{"formula": "BaSiH6", "sg": "R-3m, rhombohedral", "case": "temperature: 600, doping: 21", "xc": "a constant relaxation time in r2SCAN with spin-orbit coupling", "thermoelectric power for 10²¹ holes/cm³ at 600 K assuming a constant relaxation time [μV/K]": 119}